CsCuCd2Se3 (Ama2, orthorhombic) | r²SCAN+rVV10 | enthalpy of formation -0.76 eV/atom
ScNiGa5 (P4/mmm) | r²SCAN+rVV10 | enthalpy of formation -0.48 eV/atom
pyrite-type osmium ditelluride | r²SCAN+rVV10 | enthalpy of formation -0.15 eV/atom
Cs2Na3(CN2)2(N3) (Cm, monoclinic) | DFT (PBEsol) | enthalpy of formation -0.36 eV/atom
KZnGaCl4 (Pnma, orthorhombic) | DFT (r2SCAN) | enthalpy of formation -1.47 eV/atom
AgOsO3 (Fd-3m, cubic) | DFT (r2SCAN) | enthalpy of formation -0.80 eV/atom
BaNiSn2 (Cmcm, orthorhombic) | DFT (r2SCAN) | enthalpy of formation -0.52 eV/atom
antiperovskite Mg3AsN (Pm-3m, cubic) | DFT (r2SCAN) | enthalpy of formation -0.89 eV/atom
Zr2TiSi (I-4, tetragonal) | DFT (PBE) | enthalpy of formation -0.47 eV/atom
MgMo3SeS3 (P-1, triclinic) | DFT (r2SCAN) | enthalpy of formation -0.95 eV/atom
Tc5ZnGa3Si6 (Cm, monoclinic) | DFT (r2SCAN) | enthalpy of formation -0.48 eV/atom
CaZn(SCN)4 (P-1, triclinic) | DFT (r2SCAN) | enthalpy of formation -0.21 eV/atom
Ca2HgBr6 (P-31m, trigonal) | DFT (PBE) | enthalpy of formation -1.46 eV/atom
RbWSbO6 (Ima2, orthorhombic) | DFT (r2SCAN) | enthalpy of formation -2.08 eV/atom
KAgNb2O6 (R3, rhombohedral) | DFT (r2SCAN) | enthalpy of formation -2.42 eV/atom
SiNF (Pca21, orthorhombic) | r²SCAN+D4 | enthalpy of formation -2.22 eV/atom
AgHgNO3 (P-6m2, hexagonal) | HSE06+D3 | enthalpy of formation -0.13 eV/atom
strontium metaniobate (R3, rhombohedral) | DFT (r2SCAN) | enthalpy of formation -3.06 eV/atom
TcBe3 (P63/mmc, hexagonal) | DFT (r2SCAN) | enthalpy of formation -0.21 eV/atom
Sc3CdN (Pm-3m, cubic) | DFT (PBEsol) | enthalpy of formation -1.08 eV/atom
PtCdSn (F-43m) | DFT (PBE) | enthalpy of formation -0.40 eV/atom
CaAuP (P63/mmc, hexagonal) | r²SCAN+rVV10 | enthalpy of formation -1.00 eV/atom
Ba2SrIn2O6 (I4/mmm, tetragonal) | r²SCAN+rVV10 | enthalpy of formation -2.51 eV/atom
Zn2H2(BF4)F (Cm, monoclinic) | DFT (r2SCAN) | enthalpy of formation -1.96 eV/atom